Calculated properties

We ran LDA on r2SCAN+rVV10 geometries on the TiN/o-Hf0.5Zr0.5O2/TiN stack in short circuit ((001)-oriented Pca2_1 film, Ti-terminated (111) electrodes) (8 cation planes thick, ordered alloy, rock-salt TiN strained to fit the film, abrupt single-domain model, polarization counted from cubic fluorite, with 1/2 O removed for each outermost cation at its top interface, at the bottom electrode) (remark: the same calculation in r2SCAN+rVV10 missed its lab check; includes any change in the interface's bonding) and found that its electron barrier change ΔΦn upon polarization switching (away from the electrode minus toward it) is 0.26 eV.
When a shorted capacitor of polar (Pca21) Hf0.5Zr0.5O2 (001) between W(110) electrodes (8 cation planes thick, ordered alloy, bcc W strained to fit the film, abrupt single-domain model, polarization counted from cubic fluorite, with 1/2 F added for each outermost cation at its top interface, at the bottom electrode) is calculated with RPBE on r2SCAN+rVV10 geometries (remark: the same calculation in r2SCAN+rVV10 missed its lab check; includes any change in the interface's bonding), the electron barrier change ΔΦn upon polarization switching (away from the electrode minus toward it) is -0.18 eV.
When a short-circuited Ru(0001)/Hf0.5Zr0.5O2(111)/Ru(0001) capacitor with a polar Pca2_1 film (6 cation planes thick, ordered alloy, hcp Ru strained to fit the film, abrupt single-domain model, polarization counted from cubic fluorite, with 1/2 O removed and 1/2 N added for each outermost cation at its top interface, at the bottom electrode) is calculated with TASK on r2SCAN+rVV10 geometries (remark: the same calculation in r2SCAN+rVV10 missed its lab check; includes any change in the interface's bonding), the electron barrier change ΔΦn upon polarization switching (away from the electrode minus toward it) is -0.28 eV.
We ran TASK on r2SCAN+rVV10 geometries on a short-circuited Pt(001)/PbTiO3(001)/Pt(001) capacitor with a tetragonal P4mm film (17 cation planes thick, ending in TiO2, fcc Pt strained to fit the film, abrupt single-domain model, with Nb in place of all the outermost cations at its top interface, at the top electrode) (remark: the same calculation in r2SCAN+rVV10 missed its lab check; includes any change in the interface's bonding) and found that its electron barrier change ΔΦn upon polarization switching (away from the electrode minus toward it) is -0.42 eV.
We ran LDA on r2SCAN+rVV10 geometries on a shorted capacitor of tetragonal (P4mm) BaTiO3 (001) between Pt(001) electrodes (17 cation planes thick, ending in TiO2, at -3% biaxial strain, fcc Pt strained to fit the film, abrupt single-domain model) (remark: the same calculation in r2SCAN+rVV10 missed its lab check; a band edge is near the Fermi level in r2SCAN+rVV10, so carriers may spill into the film; includes any change in the interface's bonding) and found that its electron barrier change ΔΦn upon polarization switching (away from the electrode minus toward it) is 0.60 eV.
When a shorted capacitor of polar (Pca21) Hf0.5Zr0.5O2 (001) between Mo(110) electrodes (8 cation planes thick, ordered alloy, bcc Mo strained to fit the film, single domain, polarization counted from cubic fluorite, with Si in place of all the outermost cations at its top interface, at the bottom electrode) is calculated with LDA on r2SCAN+rVV10 geometries (remark: the same calculation in r2SCAN+rVV10 missed its lab check; an interface reacted; includes any change in the interface's bonding), the electron barrier change ΔΦn upon polarization switching (away from the electrode minus toward it) is 0.04 eV.
When a short-circuited SrRuO3/PbTiO3/SrRuO3 (001) capacitor with a tetragonal P4mm film and SrO-terminated electrodes (25 cation planes thick, ending in TiO2, cubic perovskite SrRuO3 strained to fit the film, abrupt single-domain model) is calculated with LDA on r2SCAN+rVV10 geometries (remark: the same calculation in r2SCAN+rVV10 missed its lab check; sensitive to spin; carriers spilled into the film in r2SCAN+rVV10, so barriers and fields reflect a pinned band edge, not the interface; includes any change in the interface's bonding), the electron barrier change ΔΦn upon polarization switching (away from the electrode minus toward it) is 1.62 eV.